DFT results

Task: estimate the HSE06 result for Sc3Ag3VSe8 in No. 166.
Answer: calculated bandgap 0.0 eV